Calculated properties

Ba2Zn3HgAl2Ge2 (space group C2) by GGA-PBEsol => cell volume per atom 21.9 Å³/atom
NbPtS2Se2 (space group Pm), sheet, 1 layer by optB88-vdW (remark: doubtful: it includes the strain energy of another functional's geometry) => formation enthalpy -0.57 eV per atom